Relaxed structures from a DFT study of these cases:
- a 2-atom Ru cluster on fluorinated α-Al2O3(0001), with 15.3 bridging F per nm²
- a single Ru adatom on fluorinated α-Al2O3(0001), with 15.3 bridging F per nm²
- a 3-atom Ru cluster on fluorinated α-Al2O3(0001), with 15.3 bridging F per nm²
- a 4-atom Ru cluster on fluorinated α-Al2O3(0001), with 15.3 bridging F per nm²
- a 5-atom Ru cluster on fluorinated α-Al2O3(0001), with 15.3 bridging F per nm²
- a 6-atom Ru cluster on fluorinated α-Al2O3(0001), with 15.3 bridging F per nm²

They can include metastable forms and reference structures, such as a clean host or a free molecule. Learned potentials proposed many of the starting structures, and made any amorphous part.

A slab (Al42F42O42Ru4), relaxed in PBEsol with the first 28 atoms held:
130
Lattice="12.5758 0 0 -6.2879 10.891 0 0 0 24.8" pbc="T T F"
F 10.911 0.64 2
F 1.388 1.123 2
F 3.873 1.349 2
F 6.419 2.195 2
F 9.472 2.679 2
F -0.618 2.905 2
F 1.928 3.751 2
F 4.981 4.235 2
F 7.466 4.461 2
F -2.564 5.307 2
F 0.489 5.791 2
F 2.975 6.017 2
F 5.521 6.863 2
F -4.002 7.347 2
F -1.516 7.573 2
F 1.03 8.419 2
F 4.082 8.903 2
F 6.568 9.129 2
F -3.462 9.975 2
F -0.409 10.458 2
F 2.077 10.684 2
Al 5.39 1.037 2.824
Al 0.899 2.593 2.824
Al 8.984 4.149 2.824
Al 4.492 5.705 2.824
Al 0.001 7.261 2.824
Al -4.49 8.817 2.824
Al 3.594 10.373 2.824
Al 2.695 0.519 3.168
Al 10.78 2.074 3.168
Al 6.289 3.631 3.168
Al 1.798 5.186 3.167
Al -2.694 6.742 3.168
Al 5.391 8.298 3.167
Al 0.899 9.854 3.167
O 4.28 0.077 4.078
O 6.778 0.555 4.081
O 9.604 0.923 4.081
O -0.211 1.633 4.08
O 2.286 2.112 4.079
O 5.114 2.478 4.079
O 7.874 3.188 4.08
O 10.37 3.667 4.08
O 0.623 4.035 4.078
O 3.382 4.745 4.079
O 5.879 5.224 4.079
O 8.707 5.59 4.079
O -1.109 6.301 4.079
O 1.387 6.78 4.08
O 4.216 7.147 4.079
O 6.975 7.857 4.079
O -3.104 8.335 4.079
O -0.275 8.702 4.081
O 2.483 9.413 4.081
O 4.979 9.891 4.081
O -4.767 10.258 4.079
Al 0.002 -0.001 4.906
Al 8.084 1.556 4.906
Al 3.594 3.112 4.905
Al -0.897 4.668 4.902
Al 7.187 6.224 4.905
Al 2.697 7.779 4.902
Al -1.797 9.335 4.904
Al 5.388 1.039 5.438
Al 0.902 2.592 5.437
Al 8.982 4.149 5.44
Al 4.494 5.704 5.439
Al 0 7.262 5.44
Al -4.492 8.816 5.44
Al 3.595 10.371 5.439
O 8.365 0.11 6.275
O 11.188 0.485 6.265
O 1.111 0.96 6.264
O 3.868 1.669 6.263
O 6.699 2.039 6.263
O 9.198 2.512 6.269
O -0.62 3.228 6.26
O 2.207 3.594 6.263
O 4.705 4.071 6.263
O 7.462 4.78 6.264
O -2.284 5.15 6.264
O 0.215 5.629 6.264
O 2.969 6.334 6.261
O 5.8 6.707 6.263
O 8.299 7.182 6.263
O -1.522 7.892 6.264
O 1.311 8.265 6.27
O 3.804 8.74 6.27
O 6.563 9.449 6.263
O -3.184 9.818 6.263
O -0.688 10.294 6.26
Al 2.695 0.519 7.193
Al 10.789 2.081 7.174
Al 6.287 3.633 7.192
Al 1.797 5.182 7.19
Al -2.696 6.742 7.191
Al 5.393 8.297 7.195
Al 0.887 9.855 7.181
Al 8.076 1.557 7.513
Al 3.595 3.11 7.509
Al -0.897 4.672 7.506
Al 7.186 6.223 7.51
Al 2.701 7.768 7.502
Al -1.802 9.335 7.509
Al -6.287 10.889 7.512
F 7.04 0.394 8.337
F -0.487 1.476 8.346
F 2.559 1.957 8.348
F 5.112 2.795 8.347
F 7.602 3.032 8.347
F -1.928 3.51 8.347
F 0.618 4.35 8.349
F 3.108 4.583 8.348
F 6.152 5.069 8.348
F 8.705 5.905 8.348
F 4.214 7.457 8.347
F 6.705 7.696 8.348
F -2.831 8.178 8.349
F -0.28 9.013 8.344
F 5.253 9.734 8.344
F -4.769 10.575 8.349
F -2.281 10.807 8.347
F 9.607 1.251 8.364
F -1.383 6.14 8.351
F 1.664 6.621 8.351
F 2.202 9.234 8.379
Ru 9.699 0.838 11.031
Ru 2.388 9.747 10.974
Ru 9.699 0.775 13.207
Ru 2.381 9.684 13.151

A slab (Al42F42O42Ru4), relaxed in rev-vdW-DF2 with the first 28 atoms held:
130
Lattice="12.5758 0 0 -6.2879 10.891 0 0 0 24.8" pbc="T T F"
F 10.911 0.64 2
F 1.388 1.123 2
F 3.873 1.349 2
F 6.419 2.195 2
F 9.472 2.679 2
F -0.618 2.905 2
F 1.928 3.751 2
F 4.981 4.235 2
F 7.466 4.461 2
F -2.564 5.307 2
F 0.489 5.791 2
F 2.975 6.017 2
F 5.521 6.863 2
F -4.002 7.347 2
F -1.516 7.573 2
F 1.03 8.419 2
F 4.082 8.903 2
F 6.568 9.129 2
F -3.462 9.975 2
F -0.409 10.458 2
F 2.077 10.684 2
Al 5.39 1.037 2.824
Al 0.899 2.593 2.824
Al 8.984 4.149 2.824
Al 4.492 5.705 2.824
Al 0.001 7.261 2.824
Al -4.49 8.817 2.824
Al 3.594 10.373 2.824
Al 2.696 0.519 3.176
Al 10.78 2.075 3.176
Al 6.289 3.631 3.176
Al 1.798 5.186 3.176
Al -2.694 6.742 3.176
Al 5.391 8.298 3.176
Al 0.899 9.854 3.176
O 4.279 0.076 4.089
O 6.779 0.555 4.09
O 9.605 0.924 4.09
O -0.212 1.632 4.09
O 2.287 2.112 4.09
O 5.114 2.48 4.09
O 7.873 3.188 4.09
O 10.371 3.667 4.091
O 0.623 4.036 4.089
O 3.381 4.744 4.09
O 5.88 5.223 4.09
O 8.707 5.591 4.09
O -1.11 6.3 4.09
O 1.388 6.779 4.09
O 4.216 7.148 4.09
O 6.975 7.856 4.089
O -3.103 8.335 4.09
O -0.276 8.703 4.091
O 2.482 9.412 4.091
O 4.981 9.891 4.09
O -4.767 10.26 4.09
Al 0.002 -0.001 4.92
Al 8.085 1.556 4.917
Al 3.594 3.113 4.919
Al -0.897 4.668 4.917
Al 7.187 6.224 4.92
Al 2.696 7.779 4.915
Al -1.797 9.335 4.919
Al 5.388 1.039 5.456
Al 0.903 2.592 5.455
Al 8.982 4.15 5.458
Al 4.494 5.704 5.457
Al 0 7.261 5.458
Al -4.491 8.816 5.458
Al 3.595 10.371 5.457
O 8.363 0.11 6.291
O 11.188 0.486 6.285
O 1.113 0.96 6.287
O 3.867 1.668 6.285
O 6.698 2.041 6.284
O 9.199 2.513 6.288
O -0.621 3.227 6.281
O 2.206 3.596 6.285
O 4.707 4.071 6.285
O 7.461 4.779 6.285
O -2.285 5.151 6.286
O 0.216 5.628 6.286
O 2.968 6.334 6.284
O 5.799 6.709 6.285
O 8.301 7.183 6.285
O -1.522 7.891 6.286
O 1.309 8.265 6.288
O 3.806 8.739 6.288
O 6.563 9.448 6.284
O -3.184 9.82 6.286
O -0.685 10.294 6.282
Al 2.695 0.519 7.218
Al 10.788 2.08 7.196
Al 6.288 3.633 7.218
Al 1.797 5.183 7.216
Al -2.696 6.742 7.217
Al 5.392 8.298 7.219
Al 0.89 9.854 7.205
Al 8.076 1.558 7.538
Al 3.595 3.111 7.54
Al -0.898 4.671 7.537
Al 7.187 6.224 7.54
Al 2.7 7.77 7.532
Al -1.8 9.335 7.54
Al -6.286 10.889 7.542
F 7.033 0.399 8.368
F 9.609 1.231 8.385
F -0.478 1.484 8.376
F 2.549 1.962 8.379
F 5.114 2.782 8.377
F 7.613 3.038 8.377
F -1.94 3.513 8.376
F 0.619 4.338 8.379
F 3.118 4.592 8.378
F 6.141 5.074 8.378
F 8.706 5.892 8.378
F -1.372 6.147 8.38
F 1.651 6.629 8.38
F 4.215 7.445 8.376
F 6.715 7.705 8.377
F -2.841 8.183 8.38
F -0.277 9.002 8.376
F 2.212 9.247 8.396
F 5.239 9.74 8.371
F -4.767 10.562 8.38
F -2.269 10.816 8.377
Ru 9.82 0.788 11.048
Ru 2.368 9.749 11.121
Ru 9.978 0.775 13.238
Ru 2.524 9.735 13.309

A slab (Al42F42O42Ru5), relaxed in r2SCAN+rVV10 with the first 28 atoms held:
131
Lattice="12.5758 0 0 -6.2879 10.891 0 0 0 24.8" pbc="T T F"
F 10.911 0.64 2
F 1.388 1.123 2
F 3.873 1.349 2
F 6.419 2.195 2
F 9.472 2.679 2
F -0.618 2.905 2
F 1.928 3.751 2
F 4.981 4.235 2
F 7.466 4.461 2
F -2.564 5.307 2
F 0.489 5.791 2
F 2.975 6.017 2
F 5.521 6.863 2
F -4.002 7.347 2
F -1.516 7.573 2
F 1.03 8.419 2
F 4.082 8.903 2
F 6.568 9.129 2
F -3.462 9.975 2
F -0.409 10.458 2
F 2.077 10.684 2
Al 5.39 1.037 2.824
Al 0.899 2.593 2.824
Al 8.984 4.149 2.824
Al 4.492 5.705 2.824
Al 0.001 7.261 2.824
Al -4.49 8.817 2.824
Al 3.594 10.373 2.824
Al 6.289 3.63 3.149
Al 1.797 5.186 3.149
Al -2.694 6.742 3.15
Al 5.391 8.299 3.149
Al 2.696 0.519 3.15
Al 10.78 2.074 3.15
Al 0.899 9.854 3.15
O 4.28 0.076 4.065
O 6.778 0.556 4.064
O 9.605 0.923 4.065
O -0.211 1.632 4.065
O 2.286 2.113 4.066
O 5.113 2.479 4.065
O 7.873 3.188 4.066
O 10.371 3.668 4.064
O 0.622 4.035 4.066
O 3.382 4.743 4.065
O 5.88 5.224 4.065
O 8.706 5.591 4.066
O -1.11 6.3 4.064
O 1.388 6.78 4.064
O 4.215 7.147 4.064
O 6.975 7.855 4.064
O -3.103 8.336 4.065
O -0.277 8.703 4.065
O 2.484 9.411 4.066
O 4.981 9.891 4.066
O -4.768 10.259 4.064
Al 0.001 0.001 4.881
Al 8.086 1.555 4.882
Al 3.594 3.111 4.88
Al -0.899 4.668 4.881
Al 7.187 6.225 4.88
Al 2.695 7.779 4.88
Al -1.795 9.335 4.882
Al 5.39 1.036 5.423
Al 0.898 2.593 5.425
Al 8.983 4.149 5.426
Al 4.492 5.705 5.422
Al 0 7.263 5.423
Al -4.488 8.817 5.424
Al 3.594 10.372 5.426
O 8.362 0.114 6.242
O 11.188 0.482 6.242
O 1.111 0.961 6.242
O 3.869 1.667 6.24
O 6.697 2.036 6.238
O 9.196 2.517 6.241
O -0.621 3.224 6.241
O 2.207 3.594 6.245
O 4.705 4.073 6.239
O 7.463 4.782 6.246
O -2.285 5.149 6.241
O 0.211 5.629 6.237
O 2.971 6.336 6.238
O 5.801 6.705 6.238
O 8.301 7.184 6.239
O -1.519 7.893 6.241
O 1.307 8.263 6.24
O 3.807 8.738 6.246
O 6.567 9.45 6.237
O -3.183 9.817 6.241
O -0.684 10.296 6.241
Al 2.693 0.517 7.166
Al 10.78 2.074 7.166
Al 6.289 3.624 7.153
Al 1.79 5.19 7.153
Al -2.69 6.742 7.166
Al 5.397 8.301 7.153
Al 0.898 9.857 7.166
Al 8.085 1.559 7.479
Al 3.594 3.103 7.476
Al -0.896 4.666 7.478
Al 7.196 6.23 7.476
Al 2.687 7.782 7.477
Al -1.795 9.336 7.478
Al 6.286 10.889 7.479
F 7.054 0.404 8.31
F 9.599 1.244 8.312
F -0.486 1.467 8.312
F 2.56 1.957 8.31
F 5.112 2.799 8.303
F 7.597 3.034 8.304
F -1.926 3.512 8.312
F 0.626 4.349 8.303
F 3.128 4.596 8.301
F 6.136 5.08 8.302
F 8.706 5.905 8.309
F -1.378 6.137 8.309
F 1.658 6.622 8.299
F 4.215 7.433 8.296
F 6.704 7.7 8.299
F -2.825 8.179 8.31
F -0.28 9.022 8.31
F 2.213 9.252 8.31
F 5.252 9.729 8.303
F -4.774 10.573 8.31
F -2.282 10.805 8.31
Ru 4.489 5.698 10.233
Ru 2.903 5.47 12.106
Ru 6.023 6.083 12.111
Ru 4.153 7.332 12.06
Ru 4.769 4.213 12.158

A slab (Al42F42O42Ru5), relaxed in r2SCAN+rVV10 with the first 28 atoms held:
131
Lattice="12.5758 0 0 -6.2879 10.891 0 0 0 24.8" pbc="T T F"
F 10.911 0.64 2
F 1.388 1.123 2
F 3.873 1.349 2
F 6.419 2.195 2
F 9.472 2.679 2
F -0.618 2.905 2
F 1.928 3.751 2
F 4.981 4.235 2
F 7.466 4.461 2
F -2.564 5.307 2
F 0.489 5.791 2
F 2.975 6.017 2
F 5.521 6.863 2
F -4.002 7.347 2
F -1.516 7.573 2
F 1.03 8.419 2
F 4.082 8.903 2
F 6.568 9.129 2
F -3.462 9.975 2
F -0.409 10.458 2
F 2.077 10.684 2
Al 5.39 1.037 2.824
Al 0.899 2.593 2.824
Al 8.984 4.149 2.824
Al 4.492 5.705 2.824
Al 0.001 7.261 2.824
Al -4.49 8.817 2.824
Al 3.594 10.373 2.824
Al 6.288 3.631 3.149
Al 0.899 9.853 3.15
Al 2.695 0.519 3.15
Al 10.781 2.075 3.15
Al 1.797 5.187 3.15
Al -2.693 6.743 3.15
Al 5.391 8.299 3.15
O 4.28 0.076 4.066
O 6.777 0.555 4.064
O 9.606 0.924 4.065
O -0.211 1.632 4.065
O 2.287 2.111 4.065
O 5.113 2.479 4.065
O 7.873 3.188 4.066
O 10.371 3.668 4.065
O 0.622 4.035 4.065
O 3.381 4.745 4.064
O 5.88 5.224 4.065
O 8.706 5.591 4.065
O -1.11 6.3 4.064
O 1.389 6.78 4.065
O 4.216 7.148 4.066
O 6.974 7.856 4.066
O -3.103 8.336 4.065
O -0.277 8.703 4.065
O 2.484 9.413 4.065
O 4.982 9.893 4.064
O -4.767 10.259 4.065
Al 0.001 0.001 4.881
Al 8.086 1.554 4.878
Al 3.592 3.112 4.88
Al -0.896 4.668 4.881
Al 7.187 6.225 4.879
Al 2.695 7.781 4.881
Al -1.796 9.333 4.881
Al 5.386 1.032 5.421
Al 0.899 2.594 5.425
Al 8.988 4.15 5.423
Al 4.491 5.709 5.424
Al 0.001 7.261 5.425
Al -4.491 8.819 5.426
Al 3.595 10.373 5.425
O 8.362 0.114 6.24
O 11.188 0.484 6.241
O 1.113 0.962 6.241
O 3.874 1.672 6.247
O 6.697 2.033 6.234
O 9.194 2.519 6.243
O -0.621 3.226 6.24
O 2.206 3.594 6.239
O 4.705 4.072 6.235
O 7.464 4.783 6.238
O -2.284 5.151 6.239
O 0.214 5.629 6.24
O 2.972 6.339 6.24
O 5.8 6.704 6.245
O 8.299 7.186 6.24
O -1.519 7.893 6.24
O 1.308 8.263 6.24
O 3.807 8.742 6.24
O 6.564 9.45 6.24
O -3.183 9.819 6.241
O -0.685 10.295 6.241
Al 6.291 3.621 7.115
Al 2.696 0.519 7.166
Al 10.781 2.077 7.165
Al 1.796 5.19 7.162
Al -2.691 6.742 7.164
Al 5.388 8.302 7.164
Al 0.898 9.854 7.163
Al 0.001 0.002 7.476
Al 8.088 1.554 7.476
Al 3.587 3.115 7.48
Al -0.896 4.668 7.477
Al 7.194 6.237 7.479
Al 2.695 7.78 7.478
Al -1.796 9.335 7.478
F 7.052 0.405 8.306
F 9.6 1.245 8.311
F -0.484 1.472 8.308
F 2.564 1.957 8.31
F 5.117 2.812 8.312
F 7.587 3.031 8.302
F -1.928 3.514 8.307
F 0.619 4.353 8.307
F 3.11 4.591 8.296
F 6.148 5.057 8.289
F 8.704 5.902 8.303
F -1.38 6.139 8.307
F 1.661 6.628 8.307
F 4.211 7.471 8.309
F 6.705 7.705 8.304
F -2.826 8.179 8.308
F -0.28 9.021 8.308
F 2.21 9.253 8.308
F 5.257 9.74 8.309
F -4.772 10.577 8.309
F -2.28 10.805 8.309
Ru 5.97 4.289 10.617
Ru 5.396 6.483 11.595
Ru 4.043 4.751 12.074
Ru 7.138 5.371 12.484
Ru 5.785 3.638 12.966

A slab (Al42F42O42Ru5), relaxed in r2SCAN+rVV10 with the first 28 atoms held:
131
Lattice="12.5758 0 0 -6.2879 10.891 0 0 0 24.8" pbc="T T F"
F 10.911 0.64 2
F 1.388 1.123 2
F 3.873 1.349 2
F 6.419 2.195 2
F 9.472 2.679 2
F -0.618 2.905 2
F 1.928 3.751 2
F 4.981 4.235 2
F 7.466 4.461 2
F -2.564 5.307 2
F 0.489 5.791 2
F 2.975 6.017 2
F 5.521 6.863 2
F -4.002 7.347 2
F -1.516 7.573 2
F 1.03 8.419 2
F 4.082 8.903 2
F 6.568 9.129 2
F -3.462 9.975 2
F -0.409 10.458 2
F 2.077 10.684 2
Al 5.39 1.037 2.824
Al 0.899 2.593 2.824
Al 8.984 4.149 2.824
Al 4.492 5.705 2.824
Al 0.001 7.261 2.824
Al -4.49 8.817 2.824
Al 3.594 10.373 2.824
Al 2.695 0.519 3.152
Al 10.78 2.075 3.152
Al 6.289 3.631 3.152
Al 1.797 5.186 3.152
Al -2.694 6.742 3.152
Al 5.391 8.298 3.152
Al 0.899 9.853 3.152
O 4.28 0.076 4.066
O 6.778 0.556 4.065
O 9.604 0.924 4.067
O -0.212 1.632 4.065
O 2.286 2.112 4.065
O 5.114 2.48 4.065
O 7.873 3.188 4.065
O 10.371 3.668 4.066
O 0.622 4.036 4.065
O 3.382 4.744 4.067
O 5.88 5.223 4.067
O 8.707 5.592 4.065
O -1.11 6.3 4.066
O 1.389 6.779 4.065
O 4.215 7.147 4.066
O 6.975 7.856 4.066
O -3.103 8.336 4.066
O -0.276 8.703 4.065
O 2.483 9.412 4.067
O 4.982 9.892 4.066
O -4.767 10.259 4.067
Al 0 0 4.882
Al 8.085 1.557 4.88
Al 3.593 3.111 4.881
Al -0.897 4.668 4.883
Al 7.187 6.224 4.882
Al 2.696 7.779 4.882
Al -1.795 9.335 4.881
Al 5.39 1.037 5.422
Al 0.897 2.595 5.424
Al 8.986 4.15 5.424
Al 4.492 5.705 5.427
Al 0 7.259 5.424
Al -4.49 8.816 5.427
Al 3.595 10.373 5.427
O 8.36 0.114 6.246
O 11.189 0.482 6.243
O 1.11 0.961 6.237
O 3.869 1.671 6.237
O 6.698 2.038 6.239
O 9.199 2.517 6.241
O -0.621 3.225 6.242
O 2.205 3.597 6.24
O 4.705 4.071 6.247
O 7.465 4.781 6.238
O -2.285 5.15 6.242
O 0.213 5.629 6.241
O 2.972 6.337 6.242
O 5.799 6.705 6.242
O 8.298 7.184 6.243
O -1.521 7.891 6.241
O 1.309 8.259 6.237
O 3.808 8.741 6.242
O 6.566 9.447 6.242
O -3.182 9.819 6.246
O -0.683 10.295 6.238
Al 2.69 0.523 7.151
Al 10.784 2.074 7.166
Al 6.295 3.634 7.151
Al 1.796 5.191 7.165
Al -2.696 6.741 7.166
Al 5.391 8.298 7.165
Al 0.899 9.845 7.151
Al 8.095 1.561 7.476
Al 3.582 3.116 7.478
Al -0.898 4.668 7.479
Al 7.184 6.222 7.48
Al 2.697 7.782 7.479
Al -1.794 9.327 7.479
Al -6.284 10.889 7.48
F 7.034 0.411 8.304
F 9.602 1.239 8.31
F -0.48 1.468 8.31
F 2.555 1.955 8.297
F 5.109 2.77 8.302
F 7.596 3.027 8.302
F -1.926 3.511 8.31
F 0.618 4.356 8.31
F 3.109 4.585 8.31
F 6.152 5.061 8.304
F 8.7 5.907 8.31
F -1.385 6.137 8.31
F 1.665 6.629 8.31
F 4.21 7.468 8.312
F 6.7 7.69 8.312
F -2.828 8.182 8.311
F -0.274 9.017 8.299
F 2.208 9.257 8.302
F 5.263 9.736 8.312
F -4.762 10.574 8.303
F -2.254 10.827 8.294
Ru 5.405 1.052 10.234
Ru 4.07 0.018 12.046
Ru 4.328 2.25 12.095
Ru 0.007 10.639 12.13
Ru 6.563 1.984 12.179

A slab (Al42F42O42Ru5), relaxed in PBEsol with the first 28 atoms held:
131
Lattice="12.5758 0 0 -6.2879 10.891 0 0 0 24.8" pbc="T T F"
F 10.911 0.64 2
F 1.388 1.123 2
F 3.873 1.349 2
F 6.419 2.195 2
F 9.472 2.679 2
F -0.618 2.905 2
F 1.928 3.751 2
F 4.981 4.235 2
F 7.466 4.461 2
F -2.564 5.307 2
F 0.489 5.791 2
F 2.975 6.017 2
F 5.521 6.863 2
F -4.002 7.347 2
F -1.516 7.573 2
F 1.03 8.419 2
F 4.082 8.903 2
F 6.568 9.129 2
F -3.462 9.975 2
F -0.409 10.458 2
F 2.077 10.684 2
Al 5.39 1.037 2.824
Al 0.899 2.593 2.824
Al 8.984 4.149 2.824
Al 4.492 5.705 2.824
Al 0.001 7.261 2.824
Al -4.49 8.817 2.824
Al 3.594 10.373 2.824
Al 2.695 0.519 3.168
Al 10.78 2.075 3.168
Al 6.289 3.631 3.168
Al 1.797 5.186 3.168
Al -2.694 6.742 3.168
Al 5.391 8.298 3.168
Al 0.899 9.854 3.168
O 4.28 0.077 4.08
O 6.777 0.556 4.079
O 9.605 0.923 4.08
O -0.211 1.633 4.078
O 2.285 2.112 4.079
O 5.114 2.479 4.079
O 7.874 3.189 4.079
O 10.37 3.668 4.079
O 0.622 4.035 4.079
O 3.383 4.744 4.08
O 5.878 5.223 4.08
O 8.707 5.591 4.078
O -1.109 6.301 4.079
O 1.387 6.779 4.078
O 4.216 7.146 4.079
O 6.976 7.857 4.079
O -3.104 8.336 4.08
O -0.276 8.702 4.079
O 2.484 9.413 4.08
O 4.98 9.892 4.079
O -4.766 10.258 4.08
Al 0 0 4.904
Al 8.085 1.557 4.904
Al 3.594 3.111 4.905
Al -0.897 4.668 4.904
Al 7.187 6.224 4.904
Al 2.696 7.779 4.904
Al -1.795 9.335 4.906
Al 5.39 1.037 5.437
Al 0.898 2.595 5.438
Al 8.985 4.149 5.438
Al 4.492 5.704 5.441
Al 0 7.26 5.438
Al -4.49 8.817 5.441
Al 3.594 10.373 5.441
O 8.358 0.114 6.27
O 11.19 0.483 6.264
O 1.111 0.959 6.26
O 3.868 1.671 6.262
O 6.699 2.039 6.263
O 9.199 2.515 6.264
O -0.622 3.225 6.264
O 2.206 3.597 6.263
O 4.706 4.069 6.27
O 7.463 4.782 6.261
O -2.284 5.151 6.264
O 0.214 5.627 6.264
O 2.971 6.337 6.264
O 5.8 6.707 6.264
O 8.298 7.183 6.264
O -1.522 7.892 6.264
O 1.31 8.261 6.26
O 3.809 8.739 6.264
O 6.564 9.448 6.264
O -3.181 9.82 6.27
O -0.683 10.294 6.262
Al 2.691 0.523 7.183
Al 10.783 2.074 7.192
Al 6.294 3.632 7.183
Al 1.797 5.189 7.191
Al -2.696 6.741 7.192
Al 5.391 8.298 7.192
Al 0.899 9.848 7.183
Al 8.092 1.56 7.509
Al 3.586 3.115 7.511
Al -0.898 4.668 7.507
Al 7.185 6.222 7.508
Al 2.696 7.782 7.508
Al -1.794 9.329 7.512
Al -6.284 10.89 7.508
F 9.605 1.237 8.349
F -0.48 1.471 8.349
F 2.55 1.956 8.338
F 5.111 2.771 8.349
F 7.603 3.034 8.342
F 3.109 4.587 8.35
F 6.149 5.063 8.343
F 8.702 5.906 8.35
F -1.384 6.139 8.35
F 1.663 6.627 8.349
F -0.272 9.011 8.339
F 2.211 9.258 8.344
F -4.763 10.572 8.344
F -2.257 10.826 8.343
F 7.033 0.41 8.351
F -1.927 3.511 8.35
F 0.619 4.354 8.35
F 4.212 7.466 8.351
F 6.701 7.693 8.351
F -2.831 8.18 8.35
F 5.26 9.735 8.351
Ru 5.36 1.021 10.451
Ru -2.268 10.865 12.224
Ru 4.275 2.205 12.289
Ru -0.048 10.607 12.321
Ru 6.5 1.948 12.389

A slab (Al42F42O42Ru5), relaxed in rev-vdW-DF2 with the first 28 atoms held:
131
Lattice="12.5758 0 0 -6.2879 10.891 0 0 0 24.8" pbc="T T F"
F 10.911 0.64 2
F 1.388 1.123 2
F 3.873 1.349 2
F 6.419 2.195 2
F 9.472 2.679 2
F -0.618 2.905 2
F 1.928 3.751 2
F 4.981 4.235 2
F 7.466 4.461 2
F -2.564 5.307 2
F 0.489 5.791 2
F 2.975 6.017 2
F 5.521 6.863 2
F -4.002 7.347 2
F -1.516 7.573 2
F 1.03 8.419 2
F 4.082 8.903 2
F 6.568 9.129 2
F -3.462 9.975 2
F -0.409 10.458 2
F 2.077 10.684 2
Al 5.39 1.037 2.824
Al 0.899 2.593 2.824
Al 8.984 4.149 2.824
Al 4.492 5.705 2.824
Al 0.001 7.261 2.824
Al -4.49 8.817 2.824
Al 3.594 10.373 2.824
Al 2.695 0.519 3.176
Al 10.78 2.075 3.176
Al 6.289 3.631 3.176
Al 1.797 5.186 3.176
Al -2.694 6.742 3.176
Al 5.391 8.298 3.176
Al 0.899 9.854 3.176
O 4.279 0.076 4.09
O 6.778 0.555 4.09
O 9.605 0.924 4.091
O -0.212 1.632 4.089
O 2.287 2.112 4.09
O 5.114 2.48 4.09
O 7.873 3.188 4.09
O 10.371 3.667 4.09
O 0.622 4.036 4.09
O 3.381 4.744 4.09
O 5.88 5.223 4.091
O 8.707 5.592 4.09
O -1.11 6.3 4.09
O 1.389 6.779 4.089
O 4.216 7.148 4.09
O 6.974 7.856 4.09
O -3.103 8.335 4.091
O -0.276 8.703 4.09
O 2.483 9.412 4.091
O 4.982 9.891 4.09
O -4.767 10.259 4.091
Al 0 0 4.918
Al 8.085 1.556 4.917
Al 3.594 3.112 4.917
Al -0.898 4.668 4.919
Al 7.187 6.224 4.918
Al 2.696 7.779 4.918
Al -1.795 9.335 4.918
Al 5.39 1.037 5.455
Al 0.898 2.595 5.456
Al 8.985 4.149 5.456
Al 4.492 5.705 5.458
Al 0 7.259 5.456
Al -4.49 8.816 5.459
Al 3.595 10.373 5.458
O 8.358 0.113 6.289
O 11.19 0.484 6.287
O 1.112 0.96 6.282
O 3.867 1.669 6.283
O 6.698 2.04 6.284
O 9.201 2.515 6.285
O -0.623 3.224 6.286
O 2.205 3.599 6.285
O 4.707 4.07 6.29
O 7.462 4.78 6.283
O -2.285 5.152 6.286
O 0.215 5.628 6.286
O 2.97 6.336 6.286
O 5.799 6.708 6.287
O 8.3 7.183 6.287
O -1.523 7.89 6.285
O 1.309 8.262 6.282
O 3.81 8.739 6.286
O 6.563 9.447 6.287
O -3.182 9.821 6.29
O -0.682 10.294 6.284
Al 2.69 0.523 7.206
Al 10.783 2.074 7.218
Al 6.293 3.632 7.207
Al 1.796 5.19 7.217
Al -2.696 6.74 7.218
Al 5.391 8.298 7.217
Al 0.899 9.847 7.207
Al 8.093 1.56 7.536
Al 3.585 3.116 7.538
Al -0.898 4.668 7.538
Al 7.185 6.222 7.54
Al 2.696 7.782 7.539
Al -1.794 9.327 7.539
Al -6.284 10.89 7.539
F 7.027 0.412 8.376
F 9.606 1.226 8.379
F -0.47 1.479 8.38
F 2.542 1.959 8.368
F 5.111 2.764 8.374
F 7.608 3.037 8.374
F -1.94 3.516 8.38
F 0.621 4.341 8.38
F 3.119 4.595 8.379
F 6.138 5.067 8.375
F 8.704 5.893 8.38
F -1.374 6.147 8.38
F 1.65 6.632 8.379
F 4.214 7.453 8.381
F 6.711 7.701 8.382
F -2.843 8.185 8.379
F -0.272 9.003 8.37
F 2.22 9.266 8.374
F 5.248 9.74 8.382
F -4.76 10.56 8.373
F -2.25 10.83 8.369
Ru 5.343 1 10.481
Ru 4.234 2.188 12.332
Ru -2.306 10.829 12.259
Ru 6.478 1.931 12.444
Ru -0.065 10.571 12.37
